* ordered Hf0.5Ti0.5Te2 (P2/m, no. 10), at 1.5 GPa: rVV10 lowest optical phonon frequency at Γ (imaginary shown as negative) 69.79 cm^-1
* CaMgRh2C2 (Fmmm, no. 69): DFT (PBEsol) lowest optical phonon frequency at Γ (imaginary shown as negative) -35.14 cm^-1
* CoPt3 (I4/mmm, no. 139): EAM (force field) lowest optical phonon frequency at Γ (imaginary shown as negative) 105.1 cm^-1
* Ce3FeN (Pm-3m, no. 221): MACE-MPA-0 (machine-learned potential) (remark: not the ground state) lowest optical phonon frequency at Γ (imaginary shown as negative) 45.96 cm^-1
* VPd3 (Pm-3m): DFT (PBEsol) lowest optical phonon frequency at Γ (imaginary shown as negative) 142.3 cm^-1
* CrCuTe4 (P2/m, no. 10), -3% biaxial strain parallel to (100): DFT (PBEsol) lowest optical phonon frequency at Γ (imaginary shown as negative) 54.78 cm^-1
* NbFeNiSi2 (I-4m2, no. 119), lattice fixed to that of ZrFeNiSi2: DFT (r2SCAN) lowest optical phonon frequency at Γ (imaginary shown as negative) 105.4 cm^-1
* CdHgZn4S6 (P3m1, no. 156): hybrid DFT (HSE06) lowest optical phonon frequency at Γ (imaginary shown as negative) 26.87 cm^-1
* Ni2PdZn3 (P4/mmm, no. 123): MACE-MPA-0 (machine-learned potential) lowest optical phonon frequency at Γ (imaginary shown as negative) 102.2 cm^-1
* 3R-tantalum disulphide (R3m, no. 160): optB88-vdW lowest optical phonon frequency at Γ (imaginary shown as negative) 221.9 cm^-1
* K2Sn2Se5S (P1, no. 1): DFT (r2SCAN) lowest optical phonon frequency at Γ (imaginary shown as negative) 46.33 cm^-1, relative permittivity ε_r (electronic contribution, averaged over directions) 5.618, long-wavelength index of refraction (isotropic average) 2.370
* Pt8Pd2ZnHg (I4/mmm): DFT (PBEsol) lowest optical phonon frequency at Γ (imaginary shown as negative) 46.01 cm^-1